1. orthorhombic TiGeSi (Fdd2, #43), (001) facet: r2SCAN surface energy γ 1.60 J/m²
2. tetragonal HfNi₄P₄ (P4/mmm, #123): r2SCAN ΔHf -0.64 eV atom⁻¹
3. hexagonal MgInAlAs₂Te (P6₃mc, #186): HSE06 theoretical direct gap Eg^dir 1.70 eV, theoretical band-gap energy (incl. SOC) 1.53 eV
4. rhombohedral LiAsTeO₆ (R3, #146): r2SCAN theoretical direct gap Eg^dir 3.85 eV
5. CdSe3I2 (P-1): r2SCANh net spin moment 0.00 μB per atom
6. triclinic GaC₂H₆TeI (P1, #1), zinc incorporated on the gallium sublattice: the study of a defect (r2SCAN+rVV10, along one configuration coordinate) width of the acceptor-related luminescence band at room temperature 0.22 eV
7. monoclinic GdSiBO₅ (P2₁/c, #14): HSE06 theoretical band-gap energy 7.10 eV
8. tetragonal Ta₄MoFe (P4/mmm, #123), (102) facet: r2SCAN surface energy γ 2.96 J/m²
9. pyrochlore Lu₂Ti₂O₇ (Fd3̄m, #227): HSE06 V/N 11.3 Å3/atom
10. Cu17Te3S10 (C2), element: Cu, temperature: 600, vacancies: 0: PET-MAD corrected by r2SCAN, by classical dynamics log₁₀ of the 600 K Cu self-diffusivity D* (defect-free lattice, may be an upper limit) -5.47 log₁₀ of cm²/s, Ea for Cu diffusion (perfect lattice, DFT-corrected MLIP-MD) 0.22 eV
11. tetragonal Ti₂TcFe (P4/mmm, #123), (101) facet: r2SCAN surface energy γ 2.81 J/m²
12. NaLiSn3O7 (P-1): r2SCAN+rVV10 V/N 13.1 Å3/atom
13. tetragonal ordered Hg₀.₄Cd₀.₆Se₀.₂S₀.₈ (I4̄m2, #119): r2SCAN+rVV10 mass density 6.06 g/cm^3, ΔE vs. competing phases 20 meV per atom, cohesive energy 2.60 eV atom⁻¹
14. cubic Ca₆Nb₂₁C₂₆ (Fm3̄m, #225): r2SCAN V/N 12.1 Å3/atom
15. tetragonal ordered BaHf₀.₂₅Ti₀.₇₅O₃ (I4mm, #107): r2SCAN+rVV10 net spin moment 0.00 μB per atom
16. trigonal ordered NaAgGa₀.₂₅Al₁.₇₅O₄ (P3m1, #156), beryllium incorporated on the aluminum sublattice: the study of a defect (r2SCAN, against HSE06's band edges, with one trapped carrier's self-interaction removed) dopant defect formation energy with EF at the centre of the gap 1.60 eV